Computed values

When K2SrTeI2 in Ibam is calculated with r2SCAN+rVV10, the volume is 40.7 Å³/atom.
Measurements on WN2 (hexagonal) find a density of 7700 kg/m³. We ran HSE on WN2 in P6422 and found that its calculated least direct gap is 1.79 eV, its calculated band gap with spin-orbit coupling is 1.61 eV, its density is 5.68 g/cm³ and its energy above competing phases is 227 meV/atom.
We ran r2SCAN+rVV10 on Li3GaAl2As2Te2Br2 in P-4m2 and found that its energy of formation is -1.00 eV/atom.
We ran r²SCAN on GdZr6VO16 in P1 and found that its energy of formation is -3.56 eV/atom.
When K2SrNi4Ge4 in I4/mmm is calculated with r²SCAN, the bulk modulus is 15 GPa.
We ran r²SCAN on Mg3Be4Te7 in P21 and found that its bulk modulus is 48 GPa.
When a Ti3Au2C2(0001) slab in R-3m is calculated with r²SCAN (remark: on the second side of (0001), next to Au), the barrier to splitting adsorbed H2O in r2SCAN is 1.69 eV, the barrier to splitting gaseous H2O in r2SCAN is 1.44 eV and the transition-state energy for splitting H2O in r2SCAN is 1.44 eV.
We ran r²SCAN on SrTe2O7 in P2/c and found that its volume is 13.7 Å³/atom.
We ran r²SCAN on HfTa2O7 in Ima2 and found that its shear modulus is 70 GPa and its Young's modulus is 184 GPa.
When BaLa2Hf6N9 in C2/m (face: (1 0 0)) is calculated with r²SCAN, the surface energy of the lowest termination of (100) is 1.02 J/m² and the work function of the lowest termination of (100) is 1.76 eV.
When a HfNbTe4(001) slab in P2/m (slab: large) is calculated with RPBE, the adsorption energy of N by RPBE is 0.43 eV.
We ran r²SCAN on Ba2LaCu4Au in R-3m and found that its energy of formation is -0.25 eV/atom.
When a TiSeS(001) slab in Pnma is calculated with GGA-PBEsol, the surface energy is 0.04 J/m2.
We ran r²SCAN on a CaY2Ir2GeSi2(001) slab in Cmcm and found that its surface energy is 1.11 J/m2.
When the (10-11) surface of Mg2Ni3Pt in P63/mmc is calculated with r²SCAN, the surface energy is 1.79 J/m2.
When Hf5In2B8 in C2/m is calculated with r²SCAN, the elongation of the equilibrium shape is 1.01, the flatness of the equilibrium shape is 7.97, the share of the equilibrium shape on its main form of face is 81 %, the mean surface energy of the equilibrium shape is 0.71 J/m² and the sphericity of the equilibrium shape is 0.49.